Computed values

Compound & Case & Functional & Remark & ⁶⁷Zn quadrupole coupling constant (C_Q) [MHz] & Asymmetry parameter η of the electric field gradient tensor \\
\hline
amorphous InGaZnO4 of low density (4.75 g/cm³) & Zn atom (bonded to 4 O at 1.95 to 2.12 Å), defect-free, quenched sample 6 & r²SCAN & such values missed their lab check; a learned potential made the glass & 26.0 & 0.64 \\